Crystal	Case	Theory	Remark	Result
bulk ZnO (P63mc) in which bismuth occupies 6.25% of the zinc positions (impurity density 2.6×10²¹ cm⁻³)	periodically repeated neutral dopants, lattice constants fixed at the undoped r2SCAN values, no SOC	LAK on r2SCAN geometries	not checked against measurements; the mass is rough, as the band is strongly mixed	ratio of doped to pristine band group velocity at the Fermi level, with supercell folding corrected for 0.77
amorphous In-Ga-Zn oxide (In:Ga:Zn = 1:3:6)	O atom (neighbours Ga at 1.93 Å (which has 4 O), Zn at 1.97 Å (4 O), Zn at 1.99 Å (3 O), In at 2.16 Å (5 O); 2.54 Å from the defect) at an O vacancy (charge +2; the missing O was bonded to 1 Ga and 3 Zn; nearest metals Zn at 2.0 Å, Zn at 2.5 Å, Zn at 2.8 Å, Zn at 2.8 Å and Ga at 3.0 Å), 1 eV broadening, energy scale calibrated to ZnO's measured peak	r2SCAN with half a core hole	such values missed their lab check; a learned potential made the glass; includes a lasting rearrangement of the glass	O K-edge onset energy (σ = 0.25 Mb) 532.63 eV; O K-edge XAS centroid (528–548 eV) 538.87 eV; position of the 1st of 2 absorption peaks at the O K edge 535.2 eV; E_peak (O K-edge XAS, 2nd of 2 peaks) 544.2 eV